Compound	Symmetry	Case	Theory	Remark	Result
SnAu6Ti	#12	-	PET-OMAD-S (machine-learned potential)	-	cell volume per atom 17.5 A^3/atom
Ba3Fe2SnO9	P-3m1	-	BLYP	doubtful: it includes the strain energy of another functional's geometry	formation enthalpy -2.06 eV per atom
In3PAsSb	Pm	+2% biaxial strain in the (001) plane	r²SCAN	-	cell volume per atom 30.5 A^3/atom
TiAs2O6F2	#164	-	r²SCAN+D3(BJ)	-	theoretical density 3.657 g/cc; mean nearest-neighbour distance 1.693 Å; unit-cell edge length a 5.492 Å; mean bond length between the As site and its 4 nearest neighbours 1.671 Å